Simulation summary

Within r2SCAN+rVV10, BaInSb [P3m1, no. 156] (remark: with most of the surface rearranged) is found to have a flatness of the equilibrium shape of 1.
Within r2SCAN, Sc₃FeC₄ [Immm, no. 71] is found to have a density of 4.41 g/cm³, an energy above competing phases of -16 meV/atom, a cohesive energy of 6.40 eV/atom and a states at Fermi level of 0.37 per eV per atom.